First-principles data

When rhombohedral Bi<sub>2</sub>SbTe (11-20) (space group No. 166) (11.5 Å thick film) is calculated with rev-vdW-DF2 (remark: doubtful), the work function φ is 4.43 eV.
We ran HSE on the (101) surface of Ti5Ru4Rh (space group P4/mmm) (12.0 Å film) and found that its work function φ is 3.59 eV.